Simulation summary

- orthorhombic HfN4TiZr2 [Pmm2]: HSE06 volume 11 Å³ per atom
- In2TaNbO8 [P2]: r2SCAN+D3(BJ) (remark: without LO-TO splitting) highest zone-center phonon 821 cm⁻¹
- orthorhombic HIIn [Immm]: r²SCAN (remark: doubtful: it relaxed to a cell whose proportions differ from the given one's by over 8%; without LO-TO splitting) highest zone-center phonon 4370 cm⁻¹
- monoclinic BiLaO6Sc2 [Cc]: r²SCAN volume 14 Å³ per atom
- Ti10PbSi [C2/m]: r2SCAN+SOC volume 17 Å³ per atom
- rhombohedral B2BaGeO6 [R-3]: PBEsol shear modulus (Hill average) 49.35 GPa, Young's modulus (Hill average) 130.1 GPa, elastic constant C11 270.1 GPa, elastic constant C12 80.00 GPa, elastic constant C13 85.14 GPa
- trigonal CdSSeZn [P3m1]: r²SCAN volume 24 Å³ per atom
- orthorhombic AgAl2Cu2Pt3 [Fmmm]: EAM (force field) (remark: doubtful: it relaxed to a cell whose proportions differ from the given one's by over 8%) volume 14 Å³ per atom
- BaAl2Ge2O8 [P-3]: PET-OMat-S (machine-learned potential) shear modulus (Hill average) 30.47 GPa, Young's modulus (Hill average) 80.46 GPa, elastic constant C11 137.2 GPa, elastic constant C12 65.94 GPa, elastic constant C13 44.27 GPa, elastic constant C33 102.4 GPa
- tetragonal ordered Cd0.25Zn0.75Te [P-4m2], ε_biax = -1.6% in the (001) plane: Stillinger-Weber (force field) energy relative to the unstrained cell 3.335 meV/atom, mean in-plane stress, positive in tension -1.111 GPa
- Ba3SrZn2S6 [Cm]: r²SCAN formation energy -1.8 eV per atom
- γ-titanium aluminide, sheared by +1.2% between the [001] and [110] axes: PET-OMAD-S (machine-learned potential) lowest optical phonon at the zone centre (negative if imaginary) 266.5 cm⁻¹
- zinc blende cadmium sulfide, +1.5% [111] uniaxial strain: GW (G0W0@HSE06) theoretical band gap 2.4 eV; vs measured: unstrained CdS (zincblende, F-43m): band gap 2.4 eV (300 K, direct)
- monoclinic Al2In3N8Sc3 [P2/m]: r²SCAN volume 11 Å³ per atom
- tetragonal Al4As2NP [P-42m], ε_biax = +2% in the (001) plane: TM volume 19 Å³ per atom
- hexagonal CeHSe [P6_3/mmc]: WC density of states within about 0.2 eV of the Fermi level 2.070 states/eV per atom, spin polarisation near the Fermi level 92.32 %, largest spin moment on one atom 0.880 μB
- cubic AlPdSn [F-43m]: PBEsol lowest optical phonon at the zone centre (negative if imaginary) 174.8 cm⁻¹
- tetragonal strontium orthogermanate [I4/mmm], ε_biax = +1.5% in the (001) plane, all other strains zero: HSE06 theoretical smallest direct gap 4.711 eV
- orthorhombic OP2S2 [Cmc2_1], same cell size and shape as As2OS2: optPBE-vdW theoretical smallest direct gap 0.875 eV
- rhombohedral OSiTi2 [R3m]: HSE06 formation energy -1.4 eV per atom
- LiAsF6 [R-3]: WC volume 11 Å³ per atom
- monoclinic As2In4NSb [Pm]: r²SCAN volume 26 Å³ per atom
- tetragonal La2O5Te2Zr2 [I4/mmm], under 6 GPa: PBEsol (remark: without LO-TO splitting) highest zone-center phonon 849 cm⁻¹
- ScCo3B2 [P6/mmm], +3% uniaxial strain along [11-20], other dimensions held: r2SCAN+rVV10 density of states within about 0.2 eV of the Fermi level 0.520 states/eV per atom, energy relative to the unstrained cell 11.07 meV/atom, uniaxial stress, positive in tension 11.48 GPa